r²SCAN+rVV10 run on clean Si(111)-2×2 with adatoms, band of the umbrella of GeH3 bonded to Si (one mode per cell) at the reacting site after the step GeH4(g) → GeH3* + H* (at an adatom and the nearest rest atom (bare Si and bare Si)), 1.5 nm² per periodic cell (remark: not checked against measurements; this method's intensities are noisy on Si and Ge, and weak ones by twofold or more; the product may have lower forms) finished: IIR per cell (E ⊥ surface) = 180 km/mol
r²SCAN+rVV10 run on a-SiO2 (4.1 OH/nm²), band of the Si-H stretch of SiH bonded to two Cl and O (one mode per cell) at the reacting site before the step O-SiHCl2* + H2O → O-SiHCl(OH)* + HCl (earlier: SiHCl3 binds at O-H and loses Cl as HCl), 1.5 nm² per periodic cell (remark: not checked against measurements; one small patch, and a learned potential made the glass) finished: IIR per cell (E ⊥ surface) = 12 km/mol